DFT results

r2SCAN+D3(BJ) predicts that an ultrathin sheet of 2H epsilon-GaSe (2-layer-thick film) has an electron affinity of 3.74 eV. Measurements on GaSe (phase not stated) find an electron affinity of 3.35 eV.
DFT-LDA predicts that the (11-20) face of wurtzite ZnS (film 11.3 angstroms in thickness) has an electron affinity of 3.90 eV. Experimentally, ZnS (zincblende, F-43m) has an electron affinity of 3.9 eV.